CoFe [P2/c] was studied in r2SCAN (remark: doubtful: it includes the strain energy of another functional's geometry), where its formation energy equals -0.10 eV atom⁻¹.

Within PBE, Sr2FeH6 [Fm-3m] is found to have a theoretical E_gap of 1.25 eV.